{"compound": "AgInZrS4", "space_group": "Imma", "method": "DFT-r2SCAN", "Ag-projected mean phonon frequency [cm^-1]": 79, "In-projected mean phonon frequency [cm^-1]": 106, "Zr-projected mean phonon frequency [cm^-1]": 135, "S-projected mean phonon frequency [cm^-1]": 238}
{"compound": "cubic Zn3MgS4", "space_group": "P-43m", "method": "DFT-r2SCAN", "dE_g/dT at 300 K [meV/K]": -0.57, "ΔEg(ZPR) [meV]": -151, "Eg(300 K) − Eg(static lattice) [meV]": -258, "thermal shift of the energy gap on going from 0 to 300 K [meV]": -107, "mean ε∞": 5.00}
{"compound": "chalcopyrite silver gallium selenide", "method": "r²SCAN+rVV10 and r²SCAN", "wavenumber of the most intense Raman band [cm^-1]": 176, "percent area of the most intense Raman band": 67, "scattering efficiency of the strongest Raman line [×10⁻⁹ per cm per sr]": 6900, "total Raman scattering efficiency [×10⁻⁹ per cm per sr]": 10000, "mean ε∞": 7.75, "experiment": "electronic permittivity 6.8 (298 K)"}
{"compound": "cubic Al4ZrHf", "space_group": "F-43m", "method": "PBEsol with spin–orbit coupling", "plasma frequency [eV]": 1.5, "r.m.s. band velocity at the Fermi level [×10⁶ m/s]": 0.27, "DOS at EF summed over both spin channels [per eV per atom]": 0.22, "electron-phonon coupling parameter λep": 0.08, "transport electron-phonon coupling constant": 0.10, "median phonon energy weighted by α_tr²F(ω)/ω [meV]": 19}
{"compound": "K3Si(NO3)F6", "space_group": "P63/mmc", "method": "DFT-r2SCAN", "ω_max [cm^-1]": 1430, "frequency of the highest longitudinal optical (LO) mode at the Γ point [cm^-1]": 1430, "centroid of the phonon DOS [cm^-1]": 380, "Debye temperature ΘD based on the mean phonon frequency ⟨ω⟩ [K]": 729, "largest frequency gap in the phonon band structure [cm^-1]": 308, "vibrational zero-point energy [meV per atom]": 70.6}
{"compound": "HfGeSe", "space_group": "P4/nmm", "method": "DFT-r2SCAN", "r.m.s. amplitude of thermal vibration of Hf along the c-axis at T = 298 K [angstrom]": 0.062, "u_rms of Hf perpendicular to c at 298 K [angstrom]": 0.063, "r.m.s. amplitude of thermal vibration of Ge along the c-axis at T = 298 K [angstrom]": 0.068, "u_rms of Ge perpendicular to c at 298 K [angstrom]": 0.067, "r.m.s. amplitude of thermal vibration of Se along the c-axis at T = 298 K [angstrom]": 0.068, "u_rms of Se perpendicular to c at 298 K [angstrom]": 0.067}
{"compound": "monoclinic HgWO4 (mercury tungstate)", "space_group": "C2/c", "system": "at 600 kelvin", "method": "DFT-r2SCAN", "frequency ω at which the normalized cumulative κL of 100 nm grains reaches 50% [cm^-1]": 55, "frequency ω at which the normalized cumulative κL of 100 nm grains reaches 90% [cm^-1]": 502}
{"compound": "orthorhombic MoMg3N4", "space_group": "Pmn2_1", "system": "holes in the valence band", "method": "r²SCAN with spin–orbit coupling", "maximum power factor divided by relaxation time at 300 K [×10¹⁰ W/(m K² s)]": 19, "maximum power factor divided by relaxation time at 600 K [×10¹⁰ W/(m K² s)]": 33, "maximum power factor divided by relaxation time at 900 K [×10¹⁰ W/(m K² s)]": 39}
{"compound": "trigonal LaLi2NaP2", "space_group": "P-3m1", "method": "DFT-r2SCAN", "remark": "without LO-TO splitting", "highest optical phonon frequency at Γ [cm^-1]": 394}
{"compound": "α-silver gallium oxide", "method": "DFT-r2SCAN", "per cent change in a-axis length for a unit-cell volume change of 1 per cent": 0.40, "Δc/c (%) per 1% ΔV/V": 0.21}
{"compound": "La6MoO12", "space_group": "R-3", "method": "DFT-r2SCAN", "dE_g/dT at 300 K [meV/K]": -0.91, "ΔEg(ZPR) [meV]": -881, "Eg(300 K) − Eg(static lattice) [meV]": -1060, "thermal shift of the energy gap on going from 0 to 300 K [meV]": -179, "mean ε∞": 4.60}
{"compound": "high-temperature monoclinic bismuth phosphate", "method": "DFT-r2SCAN", "strongest infrared line wavenumber [cm^-1]": 957, "intensity of the strongest infrared line [km/mol]": 1404, "summed IR intensity ΣI_IR [km/mol]": 6016, "highest longitudinal-optic (LO) polar mode frequency [cm^-1]": 1164}